DFT results

Calculations on the C_2O≡Si• center near the SiO2/3C-SiC(001) interface (0.7 Å into the 3C-SiC from interface 1) with HSE (remark: one site in one model; this method failed its lab check) yield a transition level above valence band of 3C-SiC (+1/0) of 1.45 eV, a transition level below conduction band of 3C-SiC (+1/0) of 0.77 eV, a +1/0 trap level above the valence band edge of amorphous SiO2 of 3.58 eV and an EC − Et (+1/0, a-SiO2) of 3.89 eV.